{"formula": "Ti6GaC", "sg": "R-3, No. 148", "case": "P_C, substitution level 1/4", "xc": "r²SCAN", "substitutional energy [eV]": 1.05}
{"formula": "MgSc3Pd2(110) surface", "sg": "P4/mmm, No. 123", "case": "t_film = 11.9 Å", "xc": "SCAN+rVV10", "N(E) within ~0.2 eV of E_F [states/eV per atom]": 0.832}
{"formula": "NiSe6F2", "sg": "C2/m, No. 12", "xc": "rev-vdW-DF2", "volumetric mass density [g/cm³]": 4.905, "mean NN distance [angstrom]": 2.151, "cell length a [angstrom]": 8.333, "lattice constant b [angstrom]": 11.60, "cell angle beta (conventional cell) [°]": 106.2, "average distance d_avg from Se to the 2 nearest atoms [angstrom]": 2.391}
{"formula": "Ca3Zr3Te3S2O16", "sg": "P1, No. 1", "case": "intermediate pair", "xc": "AM05", "remark": "doubtful: it includes the strain energy of another functional's geometry", "defect–defect interaction energy (negative if attractive) [eV]": -0.147}